First-principles data

Within DFT (r2SCAN), 30° Shockley partial dislocation with an As interstitial in cubic Si (space group Fd3̄m, cubic) (Burgers vector 1/6⟨112⟩, line along ⟨110⟩, glide plane (111), core structure: glide set, with its core atoms paired along the line, one defect per 15.4 Å of line) (remark: this method missed its lab check) is found to have an Eb to the dislocation (Eb > 0 attractive), EF − E_VBM = 0.14 eV of 2.02 eV and an Eb to the dislocation (Eb > 0 attractive), EF − E_VBM = 0.73 eV of 2.12 eV.
B on Ga's site at the perfect screw dislocation in GaAs (space group F-43m) (Burgers vector 1/2⟨110⟩, line along ⟨110⟩, core structure: glide set, reconstructed with a double period, one defect per 16.0 Å of line) was studied in HSE06 on r2SCAN geometries (remark: the same calculation in r2SCAN missed its lab check in Si), where its Eb to the dislocation (q = 0, Eb > 0 attractive) equals 0.13 eV.